DFT results

Within PBEsol, the band of the O-H stretch of weakly hydrogen-bonded OH bonded to Si (3 modes per cell) at the reacting site after the step O-SiMe3* + Al2Me6 → O-Al2Me5* + SiMe4 (earlier: SiMe3(NMe2) binds at O-H and loses NMe2 as HNMe2) on α-cristobalite SiO$_{2}$(101) slab bearing 4.9 single silanols (≡Si-OH) per square nanometer of surface (1.6 nm² cell) (remark: such values missed their lab check in r2SCAN+rVV10; the product may have lower forms) is found to have an intensity-weighted harmonic frequency ΣI_iω_i/ΣI_i of 3525 cm^-1.